Computed values

With GGA-PBEsol, we obtain for interstitial carbon in the asymmetric Σ17 (1 -5 5)/(-7 -1 1) boundary with 61.9° misorientation in fluorite-structured CoSi2 (rank 97 among 107 sites, lowest MLIP energy first, solute density 0.99 nm⁻²) (remark: not checked against measurements) a segregation energy from its most stable site in bulk CoSi2 (negative if bound) of 1.04 eV. With ωB97X-D3(BJ), we obtain for gaseous TaHF3⁻ (singlet, anion of: trifluorohydridotantalum) a Ta-H distance of 1.844 Å, a shortest Ta-F distance (center to ligand) of 1.914 Å, a longest Ta-F distance (center to ligand) of 1.935 Å, a smallest F-Ta-F angle of 94 degrees, a largest F-Ta-F angle of 169 degrees and a smallest F-Ta-H angle of 88 degrees. Calculations on a Ge dangling bond (backed by three Ge) near the interface of HfO2 on Ge(001) (0.7 Å into the Ge from interface 2, the lower (001) face of Ge against HfO2, total charge 0, reaction: Ge• + H2 → Ge-H + H) with r²SCAN+rVV10 (remark: one path at one site in one model; the released atom ends up bonded, not free; an end point may not be fully relaxed; the path dips below its end; not checked against measurements) yield an energy of the final state relative to the neutral dangling bond alone and H2 in the gas of 0.66 eV. Calculations on the reaction Hf(MeCp)2Me(OMe) → C14H19HfO* + H* (by C-H scission; Hf(MeCp)2Me(OMe) = methoxo(methyl)bis(methylcyclopentadienyl)hafnium) at a full inhibitor layer of pyridine (bound by pyridine → C5H4N* + ½ H2; 4.7 per nm²) on clean (110) facet of W (supercell area 1.48 nm², p_gas = 10 Pa) with transition-state theory on optB88-vdW//r²SCAN+rVV10 (remark: not checked against measurements; the inhibitors move aside, over an unknown barrier; with estimated vibrations) yield a Arrhenius activation energy of the reaction from the adsorbed state (250 °C) of 2.44 eV, a log10 of the rate constant of the reaction from the adsorbed state in s⁻¹ (250 °C) of -12.8 and a log10 of the reaction probability per collision (250 °C) of -24.2. With PBE0-D3(BJ)//ωB97X-D3(BJ), we obtain for the gas-phase dissociative ionization e⁻ + MoCl(NMe2) → MoCl⁺ + NMe2 + 2 e⁻ (remark: not checked against measurements) a thermochemical threshold energy at 0 K of 11.06 eV. Calculations on perovskite SrTiO3 with 1 Sr replaced by Mg in a supercell of 4 formula units (stress-free, space group Pm, pseudocubic axes a ≤ b ≤ c) with DFT-LDA (remark: the same calculation in PBEsol on the r2SCAN+rVV10 structure missed its lab check) yield an optical permittivity along a of 5.98, an optical permittivity along b of 5.85 and an optical permittivity along c of 5.32. With PBE0-D3(BJ)//ωB97X-D3(BJ), we obtain for the gas-phase electron-impact dissociative ionization e + FeI(CO)2 → FeI(CO)⁺ + CO + 2e (remark: not checked against measurements) a thermochemical threshold energy at 0 K of 9.00 eV. Calculations on the fragmentation of an isolated MoF4(OH) molecule into MoF4⁻ and OH upon electron attachment with r²SCAN-D4//ωB97X-D3(BJ) (remark: not checked against measurements) yield a thermochemical threshold energy at 0 K of 1.37 eV. Calculations on gaseous Co(OMe) (name: methoxocobalt) with ωB97M-V without VV10//ωB97X-D3(BJ) (remark: a ground state's spin is unsure; spin-contaminated) yield a dipole moment of 2.91 D. With HSE06-D3(BJ) on r²SCAN+rVV10 geometries, we obtain for free-standing monolayer h-BN with one H-functionalized pore (six-atom ring vacancy, one H at each of the 6 rim sites) and a single CO2 molecule on the sheet (chemisorbed) (remark: bonds of the sheet break open; the molecule pulls one of the sheet's atoms from its place; one such state, which may not be the lowest) a theoretical gap between the filled and empty levels at Γ (in a periodic sheet of 72 atoms) of 5.45 eV. With LAK on r²SCAN geometries, we obtain for an O atom (of a hydroxyl; neighbours Ga at 1.88 Å (which has 4 O), In at 2.14 Å (6 O); H at 0.973 Å; 0.97 Å from the defect) at interstitial H (charge +1; as a hydroxyl; nearest metals Ga at 2.4 Å, Ga at 2.6 Å, In at 2.7 Å, Ga at 2.9 Å and Ga at 3.6 Å) in amorphous In-Ga oxide (In:Ga = 1:5) (remark: such values missed their lab check; a learned potential made the glass; the sign means little, as η is near 1) a quadrupole coupling C_Q of ¹⁷O of -6.14 MHz and a field-gradient asymmetry η of 0.87. Calculations on an extra Rb atom in fluorosilicate glass (SiOF) with 7% F (Fermi level at mid-gap) with DD-PBE0 on r²SCAN geometries (remark: not checked against measurements; the glass is a bond-switching model) yield a most stable charge state of 1 e. Calculations on Pd3Sr2P3 in Immm (relaxed using the r2SCAN functional, a the shortest axis and c the longest) with LAK yield a ballistic conductance per area (across the (001) plane) of 0.151 ×10¹⁵ S/m², a ballistic conductance per area (across the (100) plane) of 0.308 ×10¹⁵ S/m², a ballistic conductance per area (across the (010) plane) of 0.289 ×10¹⁵ S/m², a ballistic conductance per area (across the (110) plane) of 0.326 ×10¹⁵ S/m², a ballistic conductance per area (across the (101) plane) of 0.308 ×10¹⁵ S/m² and a ballistic conductance per area (across the (011) plane) of 0.287 ×10¹⁵ S/m². With r²SCAN+rVV10, we obtain for an unsupported (111) nanosheet comprising 5 cationic layers of orthorhombic Pca21-ZrO2 (bulk polarization along c, 1×2 supercell, F⁻ bound to the positive termination and F in place of O on the negative one, 1 of each per 92 Å² cell) (remark: not checked against measurements) an energy of the crystal that it was cut from relative to the bulk monoclinic (P21/c) phase of 34.8 meV per cation, a vacuum level at the polarization's positive face minus that at its negative face of -0.53 eV and a change in ionisation energy from the bare film (from the bulk band edge, mean of both faces) of -0.02 eV. With r²SCAN+rVV10, we obtain for SiMe3Cl adsorbed on TiN(111), with a full layer of NH in the places of the next N (undissociated, 1.08 molecules/nm²) (remark: not checked against measurements; an idealized termination) an adsorption energy (negative if bound) of -0.48 eV. Calculations on the prismatic stacking fault (PSF) on the (11-20) plane of InN in P6_3mc (displacement vector 1/2[1-101], one fault every 30 Å) with HSE06 on r²SCAN geometries (remark: not checked against measurements; a shift away from the gap comes only from the repetition) yield a theoretical band gap narrowing of 0.019 eV, a valence band edge relative to the perfect crystal's of 0.036 eV and a conduction band edge relative to the perfect crystal's of 0.016 eV.